## gas-phase Br-loss channel [RuO$_{2}$Br]⁺ → [RuO$_{2}$]⁺ + Br
ωB97M-V//ωB97X-D3(BJ) results
remark: not checked against measurements; a ground state's spin is unsure
D(0 K): 2.12 eV

## Ru in bcc Mo at the Σ = 3 symmetric tilt boundary, GB plane (111), rotation axis [1-10], A = 0.69 nm² per solute
r²SCAN results
remark: only its sign was checked against measurements
ΔW$_{sep}$ per solute atom (Rice-Wang), solute at the most stable site of either fracture surface, negative for embrittlement: 0.33 eV
change in ideal work of separation per area, solute in its most stable free-surface site on either side: 0.08 J/m²

## Si2N2O (space group Cmc21), Fe on Si's site, charge -2, spin 2, about C1 symmetry, nucleus: Fe with 1 O at 1.88 Å and 3 N at 1.98 Å, part of the defect and with the most spin
PBEsol on HSE06 geometries results
Voronoi atomic spin population ρ: 3.424 electrons

## gas-phase reaction Te(NMe2)2 → TeH(NMe2) + MeN=CH2
ωB97M-V//PBE0-D3(BJ) results
remark: not checked against measurements
enthalpy change of the reaction at 298 K: 68.5 kJ mol⁻¹
Gibbs free energy of reaction at 298 K and 1 bar: 16 kJ mol⁻¹
Gibbs free energy of reaction at 500 K and 1 bar: -22 kJ mol⁻¹
Gibbs free energy of reaction at 700 K and 1 bar: -60 kJ mol⁻¹

## nitrogen substituting for oxygen in amorphous indium gallium zinc oxide (In:Ga:Zn = 5:1:3), q = 0, N bound to Zn (1.96 Å), In (2.12 Å) and In (2.16 Å)
r²SCAN results
remark: a learned potential made the glass
AIM charge q(N) of that atom: -1.09 e

## bare Ru(0001), reaction Hf(NMe2)4 → C8H23HfN4* + H* (by C-H scission; Hf(NMe2)4 = tetrakis(dimethylamido)hafnium) at a full inhibitor layer of butylphosphonic acid (bound by BuPO3H2 → PC4H10O3* + ½ H2; 5.7 per nm²), less one molecule per cell,, 1.57 nm² cell, gas at 10 Pa
transition-state theory on r2SCAN+rVV10 results
remark: not checked against measurements; from a constrained structure, not a true saddle; the final products' energy is unknown; the reference layer relaxed to a lower form; with estimated vibrations
log10 of the net rate per site in s⁻¹ at 150 °C, ignoring competing reactions: -45.6
log10 of the net rate per site in s⁻¹ at 250 °C, ignoring competing reactions: -38.1
log10 of the net rate per site in s⁻¹ at 350 °C, ignoring competing reactions: -33.1

## gaseous SeOF⁻, singlet, anion of: fluorooxoselenium
ωB97X-D3(BJ) results
zero-point vibrational energy: 0.102 eV

## amorphous In-Ga-Zn oxide (In:Ga:Zn = 3:1:2), In atom (bonded to 6 O; 3.35 Å from the defect) at interstitial H (charge +1; as a hydroxyl; nearest metals Zn at 2.2 Å, Ga at 2.5 Å, In at 2.6 Å, In at 2.9 Å and In at 2.9 Å)
LAK on r2SCAN geometries results
remark: such values missed their lab check, which had only other elements; a learned potential made the glass
quadrupole coupling constant C_Q of ¹¹⁵In: -70 MHz

## a free-standing (011) film of 8 cation layers cut from antipolar orthorhombic (Pbca) ZrO2, indexed on a 10.1 × 5.3 × 5.1 Å cell, bare
r2SCAN+rVV10 results
remark: the same calculation in HSE06 missed its lab check; the k-mesh can miss a band edge
average bulk-referenced IP of the two surfaces: 6.84 eV

## a-Si$_{3}$N$_{4}$ slab terminated by NH$_{2}$ (4.3 nm⁻²) and NH (4.3 nm⁻²), 1-hexyne adsorbed, 10 Pa gas pressure, 1.16 nm² cell
transition-state theory on HSE06-D3(BJ)//r2SCAN+rVV10 results
remark: not checked against measurements; one patch of a glass that a learned potential made; the slab has a lower form
log10 θ$_{eq}$ of the intact molecule at 250 °C, neglecting reactions: -5.4

## the gas-phase dissociative ionization e⁻ + VCl3(NMe2) → VCl2(NMe2)⁺ + Cl + 2 e⁻
ωB97M-V//ωB97X-D3(BJ) results
remark: not checked against measurements; spin-contaminated
0 K thermochemical threshold energy: 11.37 eV

## rutile titanium(IV) oxide (space group P4$_{2}$/mnm), interstitial H, charge 0, spin 1/2, about C1 symmetry, nucleus: Ti with 6 O at 1.90 to 2.01 Å, 3.56 Å from the atom with the most spin
PBEsol on HSE06 geometries results
remark: hardly checked against measurements for such a metal; much of the isotropic part may be the PAW potential's error; the orbital term is left out, and may be large
⁴⁷Ti Fermi contact term a$_{iso}$: -1.39 MHz

## an isolated pair of neutral Cl and Sr atoms, lowest electronic state found, classical scattering by the repulsive part of the potential, Sr striking Cl at rest, by laboratory energy
scalar-relativistic r2SCAN results
remark: not checked against measurements
nuclear stopping cross section per target atom at a projectile energy of 347 eV: 605 eV Å²
nuclear stopping cross section per target atom at a projectile energy of 1041 eV: 1060 eV Å²
nuclear stopping cross section per target atom at a projectile energy of 3472 eV: 1670 eV Å²
nuclear stopping cross section per target atom at a projectile energy of 10415 eV: 2400 eV Å²

## single absorbed water molecule in amorphous In$_{2}$O$_{3}$ (as H2O or 2 OH), at a site beside a void where it rests at charge 0 as two hydroxyls, with O bonded to In at 2.14 Å, In at 2.21 Å, In at 2.64 Å, and O bonded to In at 2.25 Å, In at 2.29 Å, In at 2.30 Å
HSE06 results
remark: a learned potential made the glass; not checked against measurements, and a related check on crystals missed; one site in one model; includes a lasting rearrangement of the glass
reaction energy for dissociation of the molecule into two hydroxyls: -0.85 eV

## AlB2-type vanadium diboride
RPBE//rev-vdW-DF2 results
remark: not checked against measurements
enthalpy of formation at 298 K (harmonic approximation): -0.728 eV/atom

## HBr attack on a Ga(OH)$_{2}$(H$_{2}$O)-SbH$_{2}$ cluster representing GaSb with Ga–Sb bond rupture in aqueous medium, extra explicit H2O: 3, etchant: 1 mol/L, preassociated, pathway: direct, no adduct
ωB97M-V/SMD//B3LYP-D4 results
remark: this method missed its lab check; a lower path may exist; the metal has fewer neighbors than in many solids, so may react far more easily than its film; the metal may hold too few waters; ωB97M-V's barriers on metals are below measured ones
electronic part (gas phase) of the Gibbs activation barrier at 25 °C: 106.4 kJ mol⁻¹
implicit solvation term in ΔG‡ (25 °C): 13.6 kJ mol⁻¹
zero-point correction to the Gibbs free energy barrier at 25 °C: -23.2 kJ mol⁻¹
ΔH$_{therm}$ contribution to ΔG‡(25 °C): 2.6 kJ mol⁻¹
−TΔS‡ at 25 °C: -4.8 kJ mol⁻¹

## the gas-phase dissociation InH3(OMe2)⁻ (in loosely held pieces) → InH3⁻ + Me2O
ωB97M-V//ωB97X-D3(BJ) results
remark: not checked against measurements
D(0 K): 0.20 eV

## H-capped Si(100)-(2×1) dimer surface, one H per dimer atom, after Cl substitution of 5.1 H per square nanometre, A = 1.18 nm² per surface cell
r2SCAN+rVV10 results
remark: this method missed its lab check on level shifts
E$_{v}$ of the slab relative to E$_{vac}$: -6.06 eV
CBM of the slab vs. vacuum: -4.72 eV

## the gas-phase reaction InMe(NMe2)2 → In(NMe2)2 + Me
a collision-limit estimate on r2SCAN-D4//PBE0-D3(BJ) results
remark: not checked against measurements
log₁₀ of the upper-bound high-pressure-limit rate coefficient in s⁻¹ at 200 °C: -6.2
log₁₀ of the upper-bound high-pressure-limit rate coefficient in s⁻¹ at 300 °C: -2.0
log₁₀ of the upper-bound high-pressure-limit rate coefficient in s⁻¹ at 400 °C: 1.0

## gaseous AlH(vinyl)⁻, singlet, anion of: hydrido(vinyl)aluminium
ωB97X-D3(BJ) results
zero-point vibrational energy: 1.235 eV
lowest harmonic frequency: 92 1/cm
maximum harmonic vibrational wavenumber: 3126 1/cm

## gas-phase ligand exchange SiH3N(CH3)2 + AlH(CH3)2 → SiH4 + Al(N(CH3)2)(CH3)2
r2SCAN-D4//ωB97X-D3(BJ) results
remark: not checked against measurements
ΔH of reaction at 298 K: -56.7 kJ mol⁻¹

## HF attack on a Si(OH)$_{3}$-GeH$_{3}$ cluster representing SiGe with Si–Ge bond rupture in aqueous medium, associative pathway, 3 additional explicit waters, etchant concentration 1 mol/L
ωB97M-V/SMD//B3LYP-D4 results
remark: this method missed its lab check; ωB97M-V's barriers for Ge and SiGe are far above those from measured etch rates
activation free energy at 25 °C (largest rise from the reactants or any earlier minimum): 53.5 kJ mol⁻¹
log10 k (Eyring, per bond, k in s⁻¹, 25 °C, 1 M etchant): 3.4
log_10 of the second-order transition-state theory rate constant per bond in M⁻¹ s⁻¹ (25 °C, dilute limit): 3.4

## third intermediate in the aqueous cleavage of the Zr-N bond of Zr(OH)3-NHZr(OH)3 (a cluster model of the oxidised surface of a nitride of Zr) by H2O2 (keeping its O-O bond), 3 further explicit waters, etchant at 1 mol/L, a path on which the metal first binds the new group; at this point: with the bond whole and a new group other than water on the metal
ωB97M-V/SMD//B3LYP-D4 results
Wiberg bond order (WBO) of the zirconium–nitrogen bond to the leaving group: 0.35
intrinsic atomic orbital (IAO) charge on the Zr center: 1.64 e
intrinsic atomic orbital (IAO) charge of the departing nitrogen: -0.97 e

## a-InGaZnO (In:Ga:Zn = 2:1:1), In atom (neighbours O at 2.06, 2.15, 2.18, 2.20 and 2.28 Å; nearest metal In at 3.32 Å; 4.73 Å from the defect) at an O vacancy (charge +1; the missing O was bonded to 2 In and 2 Zn; nearest metals Zn at 1.8 Å, Zn at 1.9 Å, In at 2.0 Å, In at 2.4 Å and Ga at 3.7 Å)
HSE06 on r2SCAN geometries results
remark: a learned potential made the glass; it may ionize in a larger cell; this form is never the stable one in HSE06
s contribution to the local spin moment in the PAW sphere: 0.006 electrons
p spin population ρ$_{p}$ inside the atom's PAW sphere: 0.002 electrons
d contribution to the atomic spin moment inside the PAW sphere: 0.000 electrons

## the reaction WO(OH)Cl2* → WO2Cl2* + H* on Si-terminated tetragonal WSi2(112)
rev-vdW-DF2 results
remark: this method puts whole depositions too far uphill; the surface itself rearranges
reaction energy for separately adsorbed reactants and products: -0.95 eV

## PdBe$_{5}$ (space group F-43m), after r2SCAN structural relaxation
HSE06 + Boltzmann transport with a constant mean free path results
remark: not checked against measurements
three-axis-averaged transverse orbital Δρ/ρ(0) at Bℓ = 100 T nm (ℓ the mean free path): 0.92 %
three-axis-averaged transverse orbital Δρ/ρ(0) at Bℓ = 1000 T nm (ℓ the mean free path): 67 %
relative resistivity change from orbital motion in a longitudinal magnetic field, averaged over three axes at Bℓ = 100 T nm: 0.18 %
relative resistivity change from orbital motion in a longitudinal magnetic field, averaged over three axes at Bℓ = 1000 T nm: 3.8 %

## dimer-reconstructed clean (100) surface of germanium, p(2×2) with buckled dimers, etch step CH3F(g) → CH3 (on 1 Ge) + F (on 1 Ge) (CH3F breaking its C-F bond), A = 1.28 nm² per surface cell
RPBE//r2SCAN+rVV10 results
remark: not checked against measurements
binding energy of the reactant on the surface before reaction (negative if bound): 0.12 eV
reaction energy referenced to the separated reactants: -1.61 eV

## Mn on graphene (one adsorbed atom)
rev-vdW-DF2 results
remark: the same calculation in r2SCAN+rVV10 missed its lab check on barriers
surface migration energy by the hopping mechanism, easiest direction: 0.040 eV

## N in place of O at the 180° domain wall on (010) in polar orthorhombic (Pca21) HfO2, with the tetragonal pattern reversed and the polar layers in register, which is locally Pbca, charge -1, defect at (0.25, 0.75, 0.25) of the non-polar parent's cell, 3-fold O site, one defect per 53 Å² of wall, wall moving with oxygen staying in its cation tetrahedron
HSE06 on r2SCAN+rVV10 geometries results
remark: not checked against measurements; uncorrected for its images' field, which can attract the wall
energy barrier for the DW to step through the point defect, easy direction of motion: 1.755 eV
E$_{b}$ (wall step through the defect, harder direction): 1.812 eV
overall DW propagation barrier across the defect site (easier direction): 2.121 eV
largest overall uphill energy for the domain wall to get past the defect, harder of the two directions: 2.174 eV

## the aqueous equilibrium [HfF4(OH)2]²⁻ + HF ⇌ [HfF5(OH)]²⁻ + H2O
ωB97M-V/C-PCM//B3LYP-D4 with no outer waters results
remark: not checked against measurements, and ωB97M-V/SMD's mean absolute error on binding constants is 8.1 log units
logarithm of the equilibrium constant (log_10 K) at 25 °C: 11.9

## isolated Pd⁰–Pt⁰ atom pair, zero of energy at infinitely separated atoms, lowest electronic state obtained
scalar-relativistic PBE0 results
remark: not checked against measurements
interaction energy at a separation of 0.9 Å: 431.2 eV
interaction energy at a separation of 1 Å: 263.7 eV

## cobalt disilicide (space group Fm-3m), substitutional Mo impurity at the Si site
PBEsol results
remark: not checked against measurements
formation energy relative to the most stable Mo site in the extreme Co-rich limit, where a native defect has zero formation energy: 0.36 eV
formation energy relative to the most stable Mo site in the extreme Si-rich limit, where a native defect has zero formation energy: 0.78 eV
E$_{f}$ − E$_{f}$,min for Mo sites at mid-range chemical potentials: 0.57 eV